Computed values

MACE-MPA-0 (machine-learned potential) run on Ti3N (P6322) finished: modulus of rigidity (Hill average) = 66.61 GPa, isotropic Young's modulus in the Voigt–Reuss–Hill (VRH) scheme = 172.0 GPa, elastic stiffness c11 = 219.4 GPa, elastic stiffness c12 = 101.9 GPa, elastic stiffness c13 = 80.15 GPa, elastic stiffness c33 = 273.6 GPa
DFT (PBEsol) run on ZrMgTe2 (P63/mmc) finished: modulus of rigidity (Hill average) = 36.04 GPa, isotropic Young's modulus in the Voigt–Reuss–Hill (VRH) scheme = 92.14 GPa, elastic stiffness c11 = 102.0 GPa, elastic stiffness c12 = 42.52 GPa, elastic stiffness c13 = 55.29 GPa